Computed values

## (001)-oriented Ti3Cu2Al4 surface in C2/m, 6.8 Å thick film
BEEF-vdW results
near-Fermi-level density of states (DOS, window half-width ≈ 0.2 eV): 0.788 states/eV per atom

## B2 VRu
DFT (r2SCAN) results
near-Fermi-level density of states (DOS, window half-width ≈ 0.2 eV): 1.558 states/eV per atom
average v_F: 3.195 10⁵ m/s